First-principles data

DFT-HSE06 gives YV2Ga2 (I4/mmm) (at 15 GPa) a density of states within about 0.2 eV of the Fermi level of 0.635 states/eV per atom.